Calculated properties

cyclo[CH2CHCHCHCH2CHCHCH] adsorbed on Rh(111) / optB88-vdW//rev-vdW-DF2 (remark: the same calculation in rev-vdW-DF2 missed its lab check) / energy of formation from CH₄(g) and H₂(g) 6.20 eV
hydroxylated α-Al₂O₃(0001) surface with 15.3 bridging OH groups per nm², band of the Mo-F stretch of F bonded to Mo (mixed with the bend of OH bonded to two Al; the lower in wavenumber of 2 such; one mode per cell) at the reacting site after the step O-H* + MoF6 → O-MoF5* + HF, 1.4 nm² cell / rev-vdW-DF2 (remark: the product may have lower forms) / avg. bond length (stretching bonds) 1.905 angstrom